Simulation summary

Formula & Symmetry & Case & Functional & Remark & Surface formation energy [J m⁻²] \\
\hline
AuRu₂Sc₃ & P4/mmm, no. 123 & (110) surface, 9.2 Å slab & HSE06 hybrid DFT & doubtful: it includes the strain energy of another functional's geometry & 1.9 \\